First-principles data

amorphous Ga-Zn oxide (Ga:Zn = 1:5), Zn atom (bonded to 3 O; 2.99 Å from the defect) at an O vacancy with one H 2.8 Å away (charge -1; as H on metal; the missing O was bonded to 1 Ga and 2 Zn; the metals nearest to the vacant site are Zn at 1.5 Å, Ga at 1.6 Å, Zn at 1.9 Å, Zn at 3.2 Å and Zn at 3.5 Å) by r2SCAN meta-GGA (remark: such values missed their lab check; a learned potential made the glass; metals trap two of the electrons, and in HSE06 such forms are almost never as stable as charge +1) → ⁶⁷Zn quadrupole coupling constant (C_Q) 57.0 MHz, electric field gradient asymmetry parameter 0.22